Al3 B2 Li1 O8 in P21/c, hydrogen interstitial by r²SCAN → binding energy of an extra hydrogen atom to the host lattice -3.50 eV, volume change on inserting one H atom 3.7 Å^3, change in total cell magnetisation on addition of one hydrogen atom 1 Bohr magnetons
Ga3 Ni2 in P-3m1, hydrogen interstitial by r²SCAN → binding energy of an extra hydrogen atom to the host lattice -0.76 eV, volume change on inserting one H atom 3.1 Å^3, change in total cell magnetisation on addition of one hydrogen atom 0.00 Bohr magnetons
Ta4NbC5 in I4/m, interstitial H by r²SCAN → binding energy of an extra hydrogen atom to the host lattice -1.92 eV, volume change on inserting one H atom 3.9 Å^3, change in total cell magnetisation on addition of one hydrogen atom 0.00 Bohr magnetons
K1 Te2 Y1 in R-3m, hydrogen interstitial by r2SCAN+rVV10 → binding energy of an extra hydrogen atom to the host lattice -1.61 eV, volume change on inserting one H atom 2.7 Å^3, change in total cell magnetisation on addition of one hydrogen atom 1 Bohr magnetons